First-principles data

r2SCAN+rVV10 run on Zr4O in R-3, (01-12) surface finished: surface energy = 2.21 J m-2
r2SCAN run on Mg4Ag3Zn in R-3m finished: incompressibility = 67 GPa
HSE06 run on rhombohedral zinc scandium gallium oxide (Zn3ScGaO6) in R3m finished: theoretical smallest direct gap = 3.39 eV, theoretical SOC-corrected band gap = 3.38 eV, crystal density = 5.32 g/cm³, E_hull (compound itself excluded from the hull) = 22 meV atom⁻¹
r2SCAN+rVV10 run on tetragonal Cu2BeGeSe4 in I-42m finished: area fraction of {001} facets in the Wulff shape = 7.2 %
r2SCAN run on CF-type CaAl2O4, (110)-oriented surface finished: surface energy = 1.70 J m-2
r2SCAN run on tetragonal Tb-Pt-Be compound TbPt2Be2 in I4/mmm (remark: 4f moments left out) finished: net magnetization = 0.00 μB per atom
r2SCAN run on monoclinic Ca-Cd-Bi compound Ca2Cd2Bi3 in C2/m, (100)-oriented surface finished: r2SCAN E_ads(N2, molecular) = -0.27 eV
r2SCAN+U run on Li4Mn2(PO4)3 in P-1 finished: crystal density = 2.95 g/cm³, E_hull (compound itself excluded from the hull) = 37 meV atom⁻¹
r2SCAN run on tetragonal Mn-Zn-Ga compound Mn2ZnGa in P4/mmm, (111)-oriented surface (remark: on (111), next to Mn and Zn) finished: E_ads(dissociated N2, adjacent fragments, r2SCAN) = -0.23 eV
r2SCAN run on triclinic silver cadmium beryllium oxide (AgCd15Be8O24) in P1 finished: formation energy from the elements = -1.69 eV per atom
r2SCANh run on triclinic strontium beryllium indium oxide (Sr15BeIn16O40) in P1 finished: theoretical band-gap energy = 2.00 eV
HSE06 run on rhombohedral ordered ZnTe0.25Se0.75 in R3m finished: theoretical smallest direct gap = 1.51 eV, theoretical SOC-corrected band gap = 1.21 eV
r2SCAN, against HSE06's band edges run on tetragonal ZnBeGe2N4 in I-4, point defect Ni_Ge finished: donor ionization energy = 2.82 eV, acceptor transition level relative to the valence band maximum = 1.54 eV, deepest defect energy level (above the VBM or below the CBM, whichever is closer) = 1.54 eV
HSE06, as a correction to r2SCAN+rVV10 run on CrVO4-III, (112)-oriented surface (remark: about 0.9 eV less on a face of like energy) finished: HSE06 ionization potential = 8.31 eV, HSE06 electron affinity of the most stable surface = 4.61 eV
r2SCAN with spin-orbit coupling run on tetragonal AgCuZnSiTe4 in I-4 finished: valley splitting energy at the top of the valence band with the r2SCAN meta-GGA = 0.000 meV
r2SCAN+rVV10 run on monoclinic La-Cu-In compound La3Cu2In3 in C2/m finished: elongation of the Wulff polyhedron = 1.09, flatness of the equilibrium crystal shape = 1.13, percentage of total facet area from the dominant form in the equilibrium morphology = 19 %, average surface energy γ_avg of the Wulff particle = 1.05 J m-2, 5 nm particle formation energy = -0.260 eV per atom, sphericity (Wulff construction) = 0.94
HSE06 run on tetragonal cesium lithium uranium fluoride (CsLiUF8) in I-4 finished: theoretical band-gap energy = 4.51 eV
r2SCAN run on tetragonal barium zirconium niobium oxide (Ba8ZrNb19O36) in P4/mmm finished: volume per atom = 13.4 Å³/atom
r2SCAN+rVV10 run on defect chalcopyrite CdGa2Se4 in I-4 finished: crystal density = 5.28 g/cm³, E_hull (compound itself excluded from the hull) = -18 meV atom⁻¹, E_coh per atom = 3.33 eV per atom; vs measured: density 5.32 g/cm³ (defect chalcopyrite)
HSE06 run on monoclinic AuGeSiP3 in Cm (remark: without spin-orbit coupling) finished: theoretical band-gap energy = 0.00 eV
HSE06 run on rhombohedral DySbTe3 in R3m (remark: 4f levels left out) finished: theoretical smallest direct gap = 1.10 eV, theoretical SOC-corrected band gap = 0.60 eV
HSE06 run on CuPN2 in I-42d finished: theoretical band-gap energy = 3.33 eV
r2SCAN run on CuBe in Pm-3m finished: incompressibility = 156 GPa
optB86b-vdW run on monoclinic SnGe2As3 in C2/m finished: net magnetization = 0.00 μB per atom